cubic Ni2MnIn [Fm-3m] by PBE → lowest optical phonon at the zone centre (negative if imaginary) 147.3 cm⁻¹
rhombohedral HgIn [R-3m], -0.75% (0001) biaxial strain by PET-OMAD-S (machine-learned potential) → energy relative to the unstrained cell 0.351 meV/atom, mean in-plane stress, positive in tension -0.315 GPa
molybdenum disulfide, 2D form, isotropic in-plane strain of +1.6% by revPBE → electron affinity 4.28 eV
tetragonal HfNb2N3 [I4/mmm] by r2SCAN → volume 11.1 Å³/atom
C15 NaPt2 [Fd-3m] by PET-OMAD-S (machine-learned potential) → bulk modulus 138 GPa
orthorhombic TiWO5 [Pmn21], at the lattice parameters of HfWO5 by LDA → mean distance to the nearest neighbour 1.826 Å, mean distance from the Ti site to its 5 nearest neighbours 1.996 Å
orthorhombic ZrNb3O8 [Pmm2] by PBE → formation energy -2.68 eV/atom
tetragonal CoNiSi4 [P4/mmm], -2.25% axial strain in the [100] direction by r2SCAN → density of states within about 0.2 eV of the Fermi level 0.182 states/eV per atom
rhombohedral HgZnO2 [R3m] by PBEsol → formation energy -0.81 eV/atom
rhombohedral GeSi4 [R-3m], -1% (0001) biaxial strain by PBE → lattice constant c 47.94 Å, density 2.971 g/cm³, mean distance to the nearest neighbour 2.367 Å, shortest distance from Ge to its first shell of neighbours 2.385 Å, longest distance from Ge to its first shell of neighbours 2.423 Å
argutite (germanium dioxide), +0.75% axial strain in the [001] direction by PET-OMAD-S (machine-learned potential) → energy relative to the unstrained cell 0.676 meV/atom, uniaxial stress, positive in tension 3.051 GPa
TiMoN2 [P63/mmc] by PET-OMat-S (machine-learned potential) → bulk modulus 304 GPa
monoclinic ScRh6C2Se2 [Pm] by PBEsol → density of states within about 0.4 eV of the Fermi level 0.607 states/eV per atom
tetragonal Ba2VRuO6 [P4/mmm], strained +3.6% in shear between [100] and [001] by r2SCAN → density of states within about 0.2 eV of the Fermi level 0.242 states/eV per atom, largest spin moment on one atom 1.069 μB
molybdenum by LDA → bulk modulus 291 GPa; vs experiment: bulk modulus = 261.2 GPa
Na2S [P63/mmc] by PBEsol (remark: doubtful: it includes the strain energy of another functional's geometry) → energy relative to the Fm-3m structure 88.36 meV/atom